Cs₄IO(IO₃)₃ in P1, #1 was studied in hybrid DFT (HSE06), where its theoretical bandgap energy equals 3.24 eV.

Ba₃Sn₂O₄Te₃ in R3m, #160 was studied in DD-r2SCANH with spin-orbit coupling, where its theoretical bandgap energy equals 2.85 eV.

NaTlCl₂ in R3̄m, #166 was studied in G0W0 with spin-orbit coupling, where its theoretical bandgap energy equals 4.84 eV.

KLuCl₄ in P2/c, #13 was studied in DFT (PBE), where its theoretical bandgap energy equals 5.31 eV.

K3LuBr6 in P21/c was studied in hybrid DFT (HSE06), where its theoretical bandgap energy equals 5.88 eV.

Within hybrid DFT (HSE06), Li₂SrBeF₆ in P1, #1 is found to have a theoretical bandgap energy of 9.11 eV.

K₂MnO₂ in C222₁, #20 was studied in DFT (r2SCAN), where its theoretical bandgap energy equals 0.75 eV.

V₂ClF₅ in Imm2, #44 was studied in DFT (r2SCAN), where its theoretical bandgap energy equals 0.91 eV.

AgMg₂AlS₄ in Pmn2₁, #31 was studied in hybrid DFT (HSE06), where its theoretical bandgap energy equals 3.79 eV.

Within DD-r2SCANH with spin-orbit coupling, BaLuF₅ in P4/mmm, #123 is found to have a theoretical bandgap energy of 11.30 eV.

RbFe2OCl5 in P-1 was studied in r2SCAN+U, where its theoretical bandgap energy equals 2.50 eV.

UTaN3 in Pnma was studied in DFT (r2SCAN), where its theoretical bandgap energy equals 0.00 eV.